At the hybrid DFT (HSE06) level, Bi3Fe3S8 (space group R-3m) shows a largest single-site spin moment (m_max) of 3.742 μB.
According to DFT-PBE, MgZnO2 (space group C2/m) has an E_f of -2.01 eV atom⁻¹.
At the DFT-PBEsol level, a sheet of W6PS5Se6 (middle pair) (remark: doubtful: it includes the strain energy of another functional's geometry) shows a pair interaction energy (negative = attractive) of -0.050 eV.
According to vdW-DF-cx, Pb substituting for In (site 1 of 3) in In7PAs6 (space group R3) (1 in 14) (remark: doubtful: it includes the strain energy of another functional's geometry) has a substitution energy E_sub of 1.20 eV.